Compound, Space group, Method, Remark, Result
AsKLiRb, P21/m, WC, doubtful, hole mass (harmonic mean over directions) 3.410 m_e
MoNbSi, Pnma, PET-MAD-S 1.6 (machine-learned potential), -, bulk modulus 189 GPa